Crystal	System	Method	Remark	Result
low-density amorphous structure of InGaZnO₄ at 5.24 grams per cubic centimetre	Zn atom (bonded to 5 O at 2.00 to 2.18 Å), quenched sample no. 2, free of defects	r2SCAN with semicore states	such values missed their lab check; a learned potential made the glass; the sign means little, as η is near 1	quadrupole coupling C_Q of ⁶⁷Zn -21.0 MHz
beta-Ga₂O₃	Li-for-Ga substitution, Ga site with 4 O ligands, mean bond length 1.84 Å, net spin moment 1 μB when the charge is -1 and 0 μB when it is -2, metastable geometry at charge -2	r2SCAN meta-GGA	the host also self-traps holes; from an extrapolated curve; such barriers missed their lab check, and real ones can be far lower	classical capture barrier from the configuration-coordinate curves (hole capture at charge -2) 0.11 eV
β-Si₃N₄(0001) surface with 6.0 NH₂/nm² and 6.0 NH/nm²	reaction N-SiH2I* + H → N-SiH2* + HI (ligand's removal by a hydrogen atom; following N-H* + SiH2I2 → N-SiH2I* + HI; the grafted Si is bonded to one NH of the surface), simulation cell of area 1.50 nm²	HSE06-D3(BJ)//r2SCAN+rVV10 with a ωB97M-V cluster correction	not checked against measurements	reaction energy (from the separated reactants to the separated products) 0.42 eV; reaction energy (from the separated reactants to the adsorbed products, before desorption) 0.08 eV; desorption energy of the gaseous product 0.34 eV
amorphous Ta2O5 with 4.7 OH per nm²	reaction C4H12NOSi* + H2O → C4H13NOSi + OH* at a full inhibitor layer of bis(dimethylamino)dimethylsilane (bound by SiMe2(NMe2)2 + H* → SiC4H12N* + C2H7N; 3.1 per nm²), 1.27 nm² cell	r2SCAN+rVV10	one patch of a glass that a learned potential made; the slab has a lower form	length of the new O-Ta bond in the product 1.93 Å